Simulation summary

crystal	case	method	remark	initial-state O 1s binding-energy shift (relative to its element's mean in the defect-free film) [eV]	initial-state O 1s binding-energy shift (relative to the same atom without the defect) [eV]
low-density amorphous structure of InGaZnO<sub>4</sub> at 4.75 grams per cubic centimetre	O atom (bonded to 2 In, 1 Ga and 1 Zn; 2.65 Å from the defect) at an O vacancy holding one H (charge -1; as H on metal; the missing O was bonded to 1 In, 1 Ga and 2 Zn; nearest metals Zn at 1.7 Å, Ga at 2.0 Å, Zn at 2.3 Å, In at 2.5 Å and Zn at 3.2 Å)	DFT (r2SCAN)	not checked against measurements; a learned potential made the glass; it may ionize in a larger cell; metals trap two of the electrons, and in HSE06 such forms are almost never as stable as charge +1; without the cell's charged background, about 0.2 eV higher per unit of positive charge; with the core hole its sign may differ	-0.33	-0.26